monoclinic Al<sub>5</sub>Mo<sub>3</sub>Ti<sub>2</sub> (space group P2<sub>1</sub>/m)
functional: r²SCAN
E<sub>form</sub>: -0.35 eV/atom

orthorhombic BiPd<sub>2</sub>Sr (space group Pmmn)
functional: r2SCAN+rVV10
E<sub>form</sub>: -0.64 eV/atom

monoclinic Fe<sub>2</sub>AgNaS<sub>4</sub> (space group Pc)
functional: HSE
E<sub>form</sub>: -0.71 eV/atom

monoclinic InAuMgS<sub>2</sub> (space group P2<sub>1</sub>/m)
functional: r2SCAN+rVV10
E<sub>form</sub>: -0.93 eV/atom

orthorhombic Cr<sub>5</sub>B<sub>4</sub> (space group Pmmn)
functional: r²SCAN
E<sub>form</sub>: -0.36 eV/atom

monoclinic AlBiO<sub>3</sub> (space group P2<sub>1</sub>/c), no spin
functional: r²SCAN
E<sub>form</sub>: -2.24 eV/atom

hexagonal Mn<sub>2</sub>TaSiC<sub>2</sub> (space group P6<sub>3</sub>/mmc)
functional: r²SCAN
E<sub>form</sub>: -0.22 eV/atom

Rb2CrCl5·H2O (space group Pnma)
functional: r2SCAN+U
E<sub>form</sub>: -1.69 eV/atom

monoclinic InScBa<sub>3</sub>N<sub>4</sub> (space group P2<sub>1</sub>/m)
functional: r²SCAN
E<sub>form</sub>: -0.85 eV/atom

monoclinic Ag<sub>3</sub>V<sub>4</sub>Ba<sub>3</sub> (space group P2<sub>1</sub>/m)
functional: r²SCAN
E<sub>form</sub>: 0.07 eV/atom

tetragonal CrNbGe (space group P4/nmm)
functional: r²SCAN
E<sub>form</sub>: -0.32 eV/atom

Ba2SiTe4 (space group P21/m)
functional: r²SCAN
E<sub>form</sub>: -1.29 eV/atom

monoclinic Co<sub>2</sub>TaZr (space group P2<sub>1</sub>/m)
functional: GGA-PBEsol
E<sub>form</sub>: -0.30 eV/atom

rhombohedral AlInTeSe (space group R3m)
functional: optB86b-vdW
E<sub>form</sub>: -0.43 eV/atom

orthorhombic MoHfO<sub>5</sub> (space group Pnma)
functional: r2SCAN+rVV10
E<sub>form</sub>: -2.78 eV/atom

tetragonal TiSr<sub>3</sub>O<sub>5</sub> (space group P4/mmm), no spin
functional: r²SCAN
E<sub>form</sub>: -3.25 eV/atom

guyanaite (chromium oxyhydroxide) (space group Pmn2<sub>1</sub>)
functional: r2SCAN+U
E<sub>form</sub>: -1.92 eV/atom
measured: Cr2O3(H2O) (phase not stated): formation enthalpy = -360 kcal/mol (298 K)

Na3CaY3Te7 (space group R3m)
functional: r2SCAN+rVV10
E<sub>form</sub>: -1.60 eV/atom

Fe3Co4Ga (space group Im-3m)
functional: r²SCAN
E<sub>form</sub>: -0.22 eV/atom

Mo2O3 (space group Pbcn)
functional: r²SCAN
E<sub>form</sub>: -1.78 eV/atom

tetragonal Mn<sub>2</sub>VTi<sub>3</sub>C (space group P4/mmm)
functional: r²SCAN
E<sub>form</sub>: -0.37 eV/atom

LaNiO2 (space group P4/mmm)
functional: r²SCAN
E<sub>form</sub>: -2.45 eV/atom

monoclinic GaInMn<sub>3</sub>As<sub>4</sub> (space group Pm)
functional: r2SCAN+rVV10
E<sub>form</sub>: -0.37 eV/atom

orthorhombic Al<sub>4</sub>CoLa (space group Pmma)
functional: r²SCAN
E<sub>form</sub>: -0.50 eV/atom